DFT results

Pd$_5$CuSn$_2$ (#55), neutral interstitial nitrogen, 32-atom cell; HSE06 hybrid DFT; DOS within ~0.4 eV of E$_F$: 0.279 states/eV per atom
ZrAl$_8$B$_{18}$ (#12), close pair; optB88-vdW; DOS within ~0.4 eV of E$_F$: 0.138 states/eV per atom
Ti$_2$AlN (#194), substitutional phosphorus impurity at the nitrogen site, 1 in 8; HSE06 hybrid DFT; DOS within ~0.4 eV of E$_F$: 0.330 states/eV per atom
Mn$_3$Al$_{10}$ (#194), substitutional gallium impurity at the aluminum site (13-fold site), 1 in 20; DFT-LDA; DOS within ~0.4 eV of E$_F$: 0.600 states/eV per atom; degree of spin polarisation around E$_F$: 8.60 %; net μ$_{spin}$ per cell: 3.519 μB; maximum local spin moment: 0.775 μB
1T-TiSe2 (P-3m1), Mn substituting for Ti, 1 in 9; mBEEF; DOS within ~0.4 eV of E$_F$: 0.283 states/eV per atom; degree of spin polarisation around E$_F$: 14.74 %; net μ$_{spin}$ per cell: 3.065 μB; maximum local spin moment: 3.337 μB
VGa$_2$O$_4$ (#74), substitutional hafnium impurity at the vanadium site, 1 in 4; DFT (PBEsol); DOS within ~0.4 eV of E$_F$: 0.313 states/eV per atom; degree of spin polarisation around E$_F$: 14.76 %; net μ$_{spin}$ per cell: 2.799 μB; maximum local spin moment: 1.953 μB
ordered Ge$_{3.5}$Si$_{2.5}$C (#160), substitutional phosphorus impurity at the germanium site (site 7 of 7), 14.3% P; HISS; DOS within ~0.4 eV of E$_F$: 0.088 states/eV per atom
ScPd2In2 (P-3m1), neutral In vacancy, 30-atom cell; mBEEF; DOS within ~0.4 eV of E$_F$: 0.411 states/eV per atom